First-principles data

Task: estimate the B2GP-PLYP-D3(BJ)//ωB97X-D3(BJ) result for the gas-phase dissociative electron attachment e⁻ + InH(OMe)2 → InH(OMe)⁻ + OCH3 (remark: not checked against measurements).
Answer: thermochemical threshold energy at 0 K 1.34 eV

Task: estimate the ωB97M-V/C-PCM//B3LYP-D4 result for the aqueous-phase reaction between SiF3(CH2CH2SiH3) and H2O forming SiH3(CH2CH3) and SiF3(OH) (undissociated molecules at 1 mol/L in pure water, no explicit solvent) (remark: checked against only a few measurements).
Answer: Gibbs energy of reaction at 25 °C -100.1 kJ/mol

Q: What does HSE06-D3(BJ)//r²SCAN+rVV10 give for the etch step (*N)SiF3 + MeOH(g) → *NH + SiF3(OCH3)(g) (MeOH breaking the last Si-N back bond; once the site has reacted with 2 HF; the site also has a dative bond) on β-Si3N4(0001) with 6.0 NH2 and 6.0 NH per nm² (1.50 nm² cell) (remark: r2SCAN+rVV10 missed its lab check on barriers; the reference surface relaxed to a lower form)?
A: The activation barrier (from the adsorbed state) is 1.06 eV, the transition-state energy (relative to the separated reactants) is 0.50 eV and the reverse barrier (from the adsorbed products) is 1.48 eV.

Q: What does rev-vdW-DF2 give for AlHCp adsorbed on Al/Ir-terminated IrAl(110)?
A: The net Bader charge on the adsorbate is 0.30 e, the work function change on adsorption (one adsorbate per 1.02 nm²) is -0.68 eV and the highest harmonic wavenumber of the adsorbate is 3071 cm-1.

Task: estimate the DD-r²SCAN result for the point defect N(i) in monoclinic hafnium(IV) oxide (net spin 1 μB at charge -2 and 0 μB at charge -3) (remark: one charge is never the lowest (negative U); the same atoms are lower as another defect).
Answer: transition level above valence band (-2/-3) 3.60 eV and transition level below conduction band (-2/-3) 2.98 eV

Q: What does PBEsol (partly with r²SCAN force constants) + T-matrix and Boltzmann transport give for the point defect Mo(Al) in alpha-aluminum(III) oxide (space group R-3c) (charge +3, no free-carrier scattering, 1e20 defects/cm³) (remark: the same calculation in r2SCAN missed its lab check on dopants that give free carriers; the defect's scattering is probably a little low)?
A: The mean phonon-defect scattering rate (2 THz) is 2.9 ns⁻¹, the mean phonon-defect scattering rate (3 THz) is 33 ns⁻¹, the mean phonon-defect scattering rate (4 THz) is 350 ns⁻¹, the mean phonon-defect scattering rate (6 THz) is 200 ns⁻¹, the mean phonon-defect scattering rate (8 THz) is 210 ns⁻¹ and the mean phonon-defect scattering rate (12 THz) is 210 ns⁻¹.

Q: What does RPBE//rev-vdW-DF2 give for the reaction IrCp(CO)2* + O* → Ir(cyclo[CCHCHCHCH])(CO)2* + OH* on Ir(211) (remark: a pose with a barely broken bond is lower)?
A: The activation barrier from the separately adsorbed reactants is 2.41 eV.

Task: estimate the optB88-vdW//rev-vdW-DF2 result for Si2H6* on O-precovered Mo(110), 10.7 O nm⁻² (1.12 nm² cell) (remark: the same calculation in rev-vdW-DF2 missed its lab check on clean surfaces; the layer rearranges into a higher form than its reference, and a lower one may exist; an adsorbate has partly split; an adsorbed state may be short-lived; it may split as it lands; the layer has a lower arrangement that the search missed).
Answer: adsorption energy (negative if bound) -0.91 eV

Task: estimate the ωB97M-V/C-PCM//B3LYP-D4 with no outer waters result for Cl⁻ coordination to aqueous [VCl5(H2O)] forming [VCl6]⁻ with loss of H2O (remark: the same calculation in ωB97M-V/SMD missed its lab check).
Answer: log10 of the binding constant at 25 °C 4.3

Task: estimate the r²SCAN result for a Ga atom (bonded to 4 O at 1.79 to 1.91 Å) in amorphous oxide of Ga and Zn in the atomic ratio 2:1 (defect-free, quenched sample 1) (remark: such values missed their lab check; a learned potential made the glass).
Answer: quadrupole coupling C_Q of ⁷¹Ga 23.5 MHz and field-gradient asymmetry η 0.52

Q: What does PBE0-D3(BJ)/SMD//B3LYP-D4 with no outer waters give for the aqueous conversion of [ZrF3(OH)(H2O)4] (dodecahedral, singlet) to [ZrF3(OH)(H2O)3] (capped octahedral, singlet) (balanced by liquid water) (remark: not checked against measurements)?
A: The standard Gibbs energy change at 25 °C is -4.8 kJ/mol.

Task: estimate the r²SCAN+rVV10 result for a free-standing (001) film of 6 cation layers cut from monoclinic (P21/c) Hf0.5Zr0.5O2 (Hf and Zr in alternate planes, with 1 H2O taken up on each face per 27 Å² cell) (remark: not checked against measurements; sensitive to the arrangement of H).
Answer: change from the bulk in the spacing between cation layers 1 and 2 (counted from the face with the higher vacuum level) 0.9 %, change from the bulk in the spacing between cation layers 2 and 3 (counted from the face with the higher vacuum level) 0.5 %, change from the bulk in the spacing between cation layers 3 and 4 (counted from the face with the higher vacuum level) 0.6 %, change from the bulk in the spacing between cation layers 4 and 5 (counted from the face with the higher vacuum level) 0.5 % and change from the bulk in the spacing between cation layers 5 and 6 (counted from the face with the higher vacuum level) 0.9 %

Task: estimate the r²SCAN+rVV10 result for one Mo atom on a free-standing trigonal-prismatic (1H) WSe2 monolayer missing one Se atom from its upper face (where it lands from below).
Answer: Bader charge of Mo 0.57 e, Hirshfeld moment of Mo 4.54 μB, net spin moment 6 μB and shortest Mo-Se distance 2.68 Å

Q: What does RPBE on r²SCAN+rVV10 geometries give for one gold atom on free-standing graphene with a six-atom hole (one ring) whose 6 rim atoms are replaced by oxygen (remark: not checked against measurements; the saddle is unconfirmed)?
A: The barrier to pass through the sheet from where it lands is 0.84 eV.

Task: estimate the rev-vdW-DF2 result for the reaction Sc(cyclo[C(CH2)CHCHCHCH])(MeCp)* → Sc(MeCp)* + cyclo[C(CH2)CHCHCHCH]* on Al/Sc-terminated Al3Sc(111) (remark: this method puts whole depositions too far uphill).
Answer: reaction energy (each species adsorbed separately) -0.10 eV

Task: estimate the RPBE//r²SCAN+rVV10 result for the reaction Hf(CH3COO)2* + F* + CH3COOH(g) → Hf(CH3COO)3* + HF(g) at a top Hf atom (originally bonded to 6 F) on (100) facet of HfF4 (1.52 nm² cell) (remark: not checked against measurements).
Answer: reaction energy of the ligand's uptake 0.37 eV

Q: What does CCSD(T)//ωB97X-D3(BJ) give for e + IrCl2(OH) → Cl + IrCl(OH)+ + 2e (dissociative ionization, gas phase) (remark: not checked against measurements; includes a large, rough spin-orbit shift; a ground state's spin is unsure)?
A: The thermochemical threshold energy at 0 K is 12.08 eV.

Task: estimate the r²SCAN ΔSCF result for an In atom (with a share of the trapped electrons; neighbours O at 2.06, 2.20, 2.27 and 2.54 Å; nearest metal In at 2.88 Å; 1.86 Å from the defect) at an O vacancy (charge 0; the missing O was bonded to 3 In; nearest metals In at 1.9 Å, In at 2.0 Å, In at 2.1 Å, Zn at 2.9 Å and Ga at 3.4 Å) in a-InGaZnO4 (cooling rate 3 K/ps) (remark: not checked against measurements; a learned potential made the glass).
Answer: core-level In 3d binding-energy shift (relative to its element's mean in the defect-free film) -0.21 eV

Q: What does RPBE//rev-vdW-DF2 give for *SiI2OCH(CH2N(CH3)2)(CH3) dissociation to *dmap + *SiI2 on the Si termination of NiSi2(111) (dmap: 1-dimethylamino-2-propoxide) (remark: the saddle has no imaginary mode on a rigid slab; a reactant or product has no intact minimum)?
A: The activation barrier from the adsorbed reactant is 0.70 eV.

Task: estimate the HSE06 ΔSCF result for a Hf atom (bonded to 3 O at 1.97 to 2.11 Å and 3 N at 2.24 to 2.31 Å; 0.5 Å into the amorphous HfO2 from the interface at the N face (000-1) of GaN) in a stack of HfO2/GaN(0001) (remark: atoms' shifts narrowly missed their lab check; one small model of the interface; the frozen core made Hf's shifts 21% too large in test molecules).
Answer: core-level Hf 4f binding-energy shift (relative to the mean line inside the amorphous HfO2) -0.29 eV

Q: What does r²SCAN give for chlorine impurity at the (10-12)[1-210] symmetric tilt boundary in hexagonal close-packed ruthenium (most stable site, one solute atom per 0.69 nm²)?
A: The shortest Cl-Ru distance from the solute is 2.28 Å, the Bader charge of the Cl solute is -0.54 e and the Voronoi volume of the Cl solute is 13.2 Å³.

Task: estimate the DD-PBE0 on r²SCAN geometries result for an extra Cu atom in amorphous La2O3 (mean over cells' lowest sites) (remark: not checked against measurements; a learned potential made the glass; a charge between them is left out, as it didn't stay on the guest).
Answer: transition level above valence band (+1/-1) 3.91 eV

Task: estimate the RPBE ΔSCF on r²SCAN+rVV10 geometries result for a C atom (in C5O5W; bonded to O and W, and to Rh of the surface; one of 2 alike) of the adsorbed product of the step W(CO)5* → W(CO)4* + CO* (earlier: W(CO)6 dissociates at its bond to CO) on bare Rh(111) (coverage 1.01 per nm²) (remark: its lab check passed, but had no case like this; the product may have lower forms).
Answer: core-level C 1s binding energy (from the Fermi level, calibrated to one measured line) 285.27 eV

Task: estimate the r²SCAN+rVV10 result for a Ni adatom on bare InP(110) (including any reaction with the surface) (remark: this method missed its lab check; an atom lies within the surface; it reacts with the surface, and a lower structure may well be missing).
Answer: binding energy against the free atom (positive if bound) 3.69 eV

Task: estimate the r²SCAN+rVV10 result for polar orthorhombic (Pca21) ZrO2 with Al on 3.12% of the cation sites, Gd on 3.12% of the cation sites and compensating vacancies on 1.56% of the O sites (stress-free, one quasi-random Zr30AlGdO63 cell, single domain, axis 1 the long one and 3 along the polarization as counted from fluorite).
Answer: clamped-ion piezoelectric constant e33 0.60 C/m², internal-strain part of the piezoelectric constant e33 -2.27 C/m² and clamped-ion elastic constant C33 421 GPa

Task: estimate the r²SCAN result for an O atom (bonded to 3 In and 1 Ga; 3.56 Å from the defect) at an O vacancy (charge +2; the missing O was bonded to 4 In; nearest metals In at 2.1 Å, In at 2.3 Å, In at 2.7 Å, In at 2.9 Å and In at 3.2 Å) in amorphous InGaZnO_x (In/Ga/Zn molar ratio 10/1/1) (remark: not checked against measurements; a learned potential made the glass; without the cell's charged background, about 0.2 eV higher per unit of positive charge; with the core hole its sign may differ).
Answer: initial-state O 1s binding-energy shift (relative to its element's mean in the defect-free film) 0.28 eV and initial-state O 1s binding-energy shift (relative to the same atom without the defect) -0.03 eV

Task: estimate the HSE06 on r²SCAN geometries result for the extrinsic stacking fault on (0001) in GaN (space group P63mc) (repeated every 54 Å) (remark: may be wrong, to judge by measurements).
Answer: calculated band gap narrowing 0.130 eV, valence band edge relative to the perfect crystal's 0.067 eV and conduction band edge relative to the perfect crystal's -0.062 eV

Q: What does HSE06-D3(BJ)//r²SCAN+rVV10 give for the reaction [CH2O3S]H* + RuO4 → [CH2O3S]ORuO2(OH)* at a full inhibitor layer of methanesulfonic acid (bound by MeSO3H + OH* → CH3SO3* + H2O; 3.4 per nm²), less one molecule per cell, on amorphous SiO2 with 4.1 OH/nm² (1.45 nm² cell) (remark: not checked against measurements; an unconfirmed saddle; one patch of a glass that a learned potential made; the slab has a lower form)?
A: The transition-state energy (relative to the separated reactants) is 0.83 eV and the activation barrier (from the adsorbed state) is 1.47 eV.

Task: estimate the r²SCAN ΔSCF result for the Ni(i)-N(Si) complex in c-elemental silicon (charge +1, atom: Si with 1 N at 1.93 Å, 3 Si at 2.36 to 2.45 Å and 1 Ni at 2.42 Å, 1.9 Å from the defect) (remark: such values missed their lab check; one k-point can split like atoms by about 0.3 eV; the frozen core may make Si's shifts 10 to 20% too large).
Answer: core-level Si 2p binding-energy shift (relative to the perfect crystal) 1.29 eV, initial-state part of the Si 2p shift (relative to the perfect crystal) 1.25 eV and final-state (screening) part of the Si 2p shift (relative to the perfect crystal) 0.04 eV

Q: What does HSE06 on r²SCAN geometries give for an O atom (bonded to 2 In and 2 Ga; 3.01 Å from the defect) at an O vacancy (charge +2; the missing O was bonded to 1 In and 2 Ga; nearest metals Ga at 1.8 Å, Ga at 2.2 Å, In at 2.7 Å, Ga at 3.5 Å and Ga at 3.5 Å) in amorphous In-Ga oxide (In:Ga = 1:2) (remark: such values missed their lab check; a learned potential made the glass; includes a lasting rearrangement of the glass)?
A: The quadrupole coupling C_Q of ¹⁷O is -3.43 MHz.

Q: What does B3LYP-D4/C-PCM give for the oxidation of the Ga–P bond in GaP (modeled as the cluster Ga(OH)2(H2O)-PH2) by H2O2 together with H3O⁺ in water (3 further explicit waters, etchant at 1 mol/L, its parts already together, multistep oxidation) (remark: this method missed its lab check; the metal has fewer neighbors than in many solids, so may react far more easily than its film; the metal may hold too few waters; ωB97M-V's barriers on metals are below measured ones)?
A: The Gibbs energy rise at 25 °C (between the two points that set ωB97M-V's barrier) is 79.9 kJ/mol.

Q: What does optB88-vdW//rev-vdW-DF2 give for cyclo[CH(SiI)CHCHCHCH]/NbSi2(10-12) adsorption system (Si-terminated surface) (remark: the same calculation in rev-vdW-DF2 missed its lab check)?
A: The formation energy (against HI(g), SiH4(g), CH4(g) and H2(g)) is 3.74 eV.